| crystal | symmetry | theory | result |
|---|---|---|---|
| C8H24Cl2CuN4O8 | P-1 | r²SCAN+rVV10 | magnetization M 0.0 Bohr magnetons per atom |
| Li3PuO4 | No. 139 | r²SCAN shifted to the HSE06 gap | refractive index for 589 nm light polarised normal to the c axis 2.05; n_c(589 nm) 2.17 |